DFT results

According to MGGAC, hafnium replacing niobium in hexagonal Nb$_2$CSi (#194) (substituted fraction x = 1/16) has a density of states within about 0.4 eV of the Fermi level of 0.357 states/eV per atom.

At the HSE06 level, manganese replacing titanium in tetragonal TiRuPtAl (#99) (substituted fraction x = 1/8) shows a density of states within about 0.4 eV of the Fermi level of 0.222 states/eV per atom, a spin polarisation near the Fermi level of 5.88 %, a net spin moment of the cell of 5.142 μB and a largest spin moment on one atom of 4.312 μB.

According to r2SCAN, orthorhombic IrNi$_3$Si$_2$ (#26) has a density of states within about 0.4 eV of the Fermi level of 0.289 states/eV per atom.

At the HISS level, the neutral hydrogen interstitial in monoclinic Ca$_3$Mg$_2$Ga$_4$ (#12) (27-site supercell) shows a density of states within about 0.4 eV of the Fermi level of 0.317 states/eV per atom.

At the r2SCAN level, V2Pd9Ni (P4/mmm) shows a density of states within about 0.4 eV of the Fermi level of 0.978 states/eV per atom, a spin polarisation near the Fermi level of 20.91 % and a largest spin moment on one atom of 1.559 μB.

At the PBEsol level, orthorhombic MnB (manganese monoboride) (#63) shows a density of states within about 0.4 eV of the Fermi level of 0.669 states/eV per atom, a spin polarisation near the Fermi level of 25.64 % and a largest spin moment on one atom of 1.661 μB.

According to HISS, a neutral gold vacancy in tetragonal SrAuZnSi$_2$ (#119) (25-site supercell) has a density of states within about 0.4 eV of the Fermi level of 0.201 states/eV per atom.

According to PBEsol+SOC, monoclinic Fe$_2$Ir$_4$Pt$_3$ (#12) (remark: not the ground state) has a density of states within about 0.4 eV of the Fermi level of 1.101 states/eV per atom, a largest spin moment on one atom of 2.628 μB and a largest orbital moment on one atom, in size of 0.101 μB.